First-principles data

amorphous In-Ga oxide (In:Ga = 1:5), O atom (bonded to 3 Ga at 1.88 to 2.06 Å), defect-free, quenched sample 5 by r2SCAN with semicore states (remark: such values missed their lab check; a learned potential made the glass) → quadrupole coupling C_Q of ¹⁷O 3.00 MHz
Ga2O3 (amorphous), O atom (of a hydroxyl; neighbours Ga at 1.96 Å (which has 5 O), Ga at 2.05 Å (6 O), Ga at 2.14 Å (5 O); H at 0.992 Å; 0.99 Å from the defect) at interstitial H (charge +1; as a hydroxyl; nearest metals Ga at 2.4 Å, Ga at 2.4 Å, Ga at 2.5 Å, Ga at 2.5 Å and Ga at 2.6 Å) by HSE06 on r2SCAN geometries (remark: such values missed their lab check; a learned potential made the glass) → quadrupole coupling C_Q of ¹⁷O -4.21 MHz, field-gradient asymmetry η 0.55
amorphous InGaZnO_x (In/Ga/Zn molar ratio 1/4/1), O atom (bonded to 2 In, 1 Ga and 1 Zn; 2.84 Å from the defect) at an O vacancy (charge 0; the missing O was bonded to 3 In and 1 Ga; nearest metals Ga at 1.6 Å, In at 1.8 Å, In at 2.6 Å, In at 2.7 Å and Ga at 3.2 Å) by r²SCAN (remark: such values missed their lab check; a learned potential made the glass) → quadrupole coupling C_Q of ¹⁷O 2.55 MHz, field-gradient asymmetry η 0.34
amorphous In-Ga mixed oxide with a molar In-to-Ga ratio of 3:1, O atom (bonded to 2 In and 2 Ga; 3.93 Å from the defect) at an O vacancy holding one H (charge +1; as H on metal; the missing O was bonded to 3 In and 1 Ga; nearest metals Ga at 2.0 Å, In at 2.1 Å, In at 2.2 Å, In at 2.4 Å and In at 3.6 Å) by LAK on r2SCAN geometries (remark: such values missed their lab check; a learned potential made the glass) → quadrupole coupling C_Q of ¹⁷O 1.08 MHz
amorphous In-Zn mixed oxide with a molar In-to-Zn ratio of 5:1, O atom (bonded to 3 In and 1 Zn; to 4 In without the defect; 3.21 Å from the defect) at interstitial H (charge +1; as a hydroxyl; nearest metals In at 2.7 Å, Zn at 2.7 Å, In at 2.8 Å, In at 2.9 Å and In at 3.2 Å) by HSE06 on r2SCAN geometries (remark: such values missed their lab check; a learned potential made the glass; includes a lasting rearrangement of the glass) → quadrupole coupling C_Q of ¹⁷O 3.77 MHz
amorphous InGaZnO_x (In/Ga/Zn molar ratio 2/3/1), O atom (bonded to 1 In and 2 Ga; 2.66 Å from the defect) at an O vacancy holding one H (charge +1; as H on metal; the missing O was bonded to 3 In and 1 Ga; nearest metals In at 2.3 Å, In at 2.4 Å, Ga at 2.4 Å, In at 2.5 Å and Ga at 2.8 Å) by HSE06 on r2SCAN geometries (remark: such values missed their lab check; a learned potential made the glass) → quadrupole coupling C_Q of ¹⁷O 5.62 MHz
amorphous InGaZnO_x (In/Ga/Zn molar ratio 1/2/1), O atom (bonded to 2 In, 1 Ga and 1 Zn at 1.94 to 2.30 Å), pristine, quenched model 8 by r2SCAN with semicore states (remark: such values missed their lab check; a learned potential made the glass) → quadrupole coupling C_Q of ¹⁷O -1.77 MHz
amorphous In-Zn oxide (In:Zn = 1:3), O atom (bonded to 1 In and 3 Zn; 1.98 Å from the defect) at an O vacancy (charge +2; the missing O was bonded to 2 In and 2 Zn; nearest metals Zn at 2.1 Å, Zn at 2.5 Å, In at 2.5 Å, Zn at 2.9 Å and In at 2.9 Å) by r²SCAN (remark: such values missed their lab check; a learned potential made the glass; includes a lasting rearrangement of the glass) → quadrupole coupling C_Q of ¹⁷O 2.74 MHz, field-gradient asymmetry η 0.69
amorphous In-Zn mixed oxide with a molar In-to-Zn ratio of 2:1, O atom (bonded to 2 In and 1 Zn at 1.90 to 2.07 Å), pristine, quenched model 5 by LAK on r2SCAN geometries (remark: such values missed their lab check; a learned potential made the glass) → quadrupole coupling C_Q of ¹⁷O 5.25 MHz
amorphous In-Zn mixed oxide with a molar In-to-Zn ratio of 1:5, O atom (bonded to 4 Zn; 3.70 Å from the defect) at interstitial H (charge +1; as a hydroxyl; nearest metals Zn at 2.4 Å, Zn at 2.4 Å, Zn at 2.5 Å, In at 2.7 Å and Zn at 2.7 Å) by LAK on r2SCAN geometries (remark: such values missed their lab check; a learned potential made the glass) → quadrupole coupling C_Q of ¹⁷O 1.04 MHz
amorphous InGaZnO_x (In/Ga/Zn molar ratio 1/1/2), O atom (bonded to 1 Ga and 2 Zn at 1.82 to 1.89 Å) (the higher in coupling of 2 such), pristine, quenched model 7 by r2SCAN with semicore states (remark: such values missed their lab check; a learned potential made the glass) → quadrupole coupling C_Q of ¹⁷O 5.66 MHz
amorphous In-Zn mixed oxide with a molar In-to-Zn ratio of 1:2, O atom (bonded to 3 In and 1 Zn; 2.70 Å from the defect) at an O vacancy holding one H (charge +1; as H on metal; the missing O was bonded to 5 Zn; nearest metals Zn at 1.9 Å, Zn at 2.0 Å, Zn at 2.1 Å, Zn at 2.4 Å and Zn at 2.5 Å) by HSE06 on r2SCAN geometries (remark: such values missed their lab check; a learned potential made the glass) → quadrupole coupling C_Q of ¹⁷O 2.29 MHz
amorphous InGaZnO_x (In/Ga/Zn molar ratio 1/1/4), O atom (bonded to 1 In, 1 Ga and 2 Zn; 3.63 Å from the defect) at interstitial H (charge -1; as a hydroxyl; nearest metals Zn at 2.4 Å, Ga at 2.6 Å, Zn at 2.6 Å, Ga at 2.7 Å and Zn at 2.8 Å) by LAK on r2SCAN geometries (remark: such values missed their lab check; a learned potential made the glass; the structure isn't a minimum in HSE06; it may ionize in a larger cell; metals trap two of the electrons, and in HSE06 such forms are almost never as stable as charge +1; includes a lasting rearrangement of the glass) → quadrupole coupling C_Q of ¹⁷O 2.94 MHz
amorphous Ga-Zn mixed oxide with a molar Ga-to-Zn ratio of 5:1, O atom (bonded to 4 Ga; 3.60 Å from the defect) at two interstitial H from a split H2 (charge 0; as one H on metal and a hydroxyl; the metals nearest to either H are Ga at 1.6 Å, Ga at 2.4 Å, Ga at 2.5 Å, Zn at 2.8 Å and Ga at 3.0 Å) by LAK on r2SCAN geometries (remark: such values missed their lab check; a learned potential made the glass) → quadrupole coupling C_Q of ¹⁷O 3.23 MHz
amorphous InGaZnO_x (In/Ga/Zn molar ratio 3/2/1), O atom (bonded to 2 In and 2 Ga; 3.27 Å from the defect) at interstitial H (charge -1; as a hydroxyl; nearest metals Ga at 2.3 Å, Zn at 2.6 Å, In at 2.7 Å, Ga at 2.7 Å and Ga at 3.0 Å) by r²SCAN (remark: such values missed their lab check; a learned potential made the glass; it may ionize in a larger cell; metals trap two of the electrons, and in HSE06 such forms are almost never as stable as charge +1) → quadrupole coupling C_Q of ¹⁷O 2.86 MHz, field-gradient asymmetry η 0.46
amorphous In-Ga-Zn oxide (In:Ga:Zn = 5:1:6), O atom (bonded to 1 In and 3 Zn; 3.67 Å from the defect) (the higher in coupling of 2 such) at interstitial H (charge +1; as a hydroxyl; nearest metals Zn at 2.2 Å, In at 2.5 Å, Zn at 2.5 Å, In at 2.5 Å and In at 2.6 Å) by HSE06 on r2SCAN geometries (remark: such values missed their lab check; a learned potential made the glass) → quadrupole coupling C_Q of ¹⁷O 1.74 MHz